{"formula": "C (carbon)", "case": "B on a lattice site (BC) in a sheet, in-plane strain εxx = εyy = +2%, 3.12% B", "xc": "PBEsol", "remark": "doubtful: the moment doesn't fit the electron count, so bands are partly filled on this k-mesh", "net spin magnetic moment per cell [μ_B]": 0.556, "largest atomic spin magnetic moment [μ_B]": 0.019}
{"formula": "ordered Ge₀.₂₅Si₀.₇₅", "sg": "P3m1", "case": "As-for-Ge substitution (AsGe), (0001)-oriented, in-plane biaxial strain of -1.5%, 1 of 9 sites doped", "xc": "r2SCAN", "remark": "doubtful", "net spin magnetic moment per cell [μ_B]": 0.370, "largest atomic spin magnetic moment [μ_B]": 0.009}
{"formula": "rock-salt NaCl", "case": "neutral vacancy on the Cl sublattice (VCl), 54 atoms/cell", "xc": "r2SCAN", "net spin magnetic moment per cell [μ_B]": 1, "largest atomic spin magnetic moment [μ_B]": 0.014}
{"formula": "ordered Ga₀.₅Al₀.₅N", "sg": "P1", "case": "C-for-N substitution (CN) (site 3 of 6), 1 of 12 replaced", "xc": "r2SCAN", "net spin magnetic moment per cell [μ_B]": 0.998, "largest atomic spin magnetic moment [μ_B]": 0.327}